Computed values

* amorphous Ga-Zn mixed oxide with a molar Ga-to-Zn ratio of 1:2, O atom (bonded to 1 Ga and 2 Zn at 1.83 to 1.95 Å), quenched, defect-free, sample ID 3: r2SCAN with semicore states (remark: such values missed their lab check; a learned potential made the glass; the sign means little, as η is near 1) oxygen-17 quadrupolar coupling C_Q 4.40 MHz
* amorphous In-Ga mixed oxide with a molar In-to-Ga ratio of 2:1, O atom (bonded to 3 In and 1 Ga; 3.16 Å from the defect) at an O vacancy holding two H (charge +2; as one H on metal and a hydroxyl; the missing O was bonded to 2 In and 1 Ga; nearest metals Ga at 1.9 Å, In at 2.2 Å, In at 2.2 Å, In at 3.4 Å and In at 3.7 Å): LAK on r2SCAN geometries (remark: such values missed their lab check; a learned potential made the glass; the sign means little, as η is near 1) oxygen-17 quadrupolar coupling C_Q -2.06 MHz